MgCd2Te3 (P3m1)
functional: PW91
mean atomic volume: 35 Å³/atom

Sc4Cu3Au (Im-3m)
functional: PET-MAD-S 1.6 (machine-learned potential)
Debye characteristic temperature from elastic data: 316.6 K

Zr2CN (P-3m1)
functional: PBEsol
room-temperature resistivity: 28 micro-ohm cm

3C-SiC (F-43m), -0.5% biaxial strain in the (001) plane
functional: HSEsol
calculated minimum direct band gap: 5.697 eV
measured: unstrained SiC (cubic, F-43m): smallest direct gap 6.0 eV (300 K)